Calculated properties

| formula | space group | system | theory | remark | result |
|---|---|---|---|---|---|
| NiScO2 | R-3m | - | r2SCAN+U | - | maximum atomic magnetic moment μ_max 0.95 μ_B; magnetisation μ_0M 0.00 T; ferromagnetic stabilization energy relative to the lowest competing magnetic order -9 meV per magnetic atom |
| Co2CrSi | Fm-3m | (211) surface | r2SCAN | - | surface energy γ 2.87 J m⁻² |
| Li2FeF4 | C2/m | - | r2SCAN+U | the magnetic order is undecided | maximum atomic magnetic moment μ_max 3.42 μ_B; magnetisation μ_0M 0.62 T; ferromagnetic stabilization energy relative to the lowest competing magnetic order 0.0 meV per magnetic atom |
| CrSeBr | P-3m1 | - | r2SCAN+rVV10 | - | G 19 GPa; Young's modulus E 48 GPa |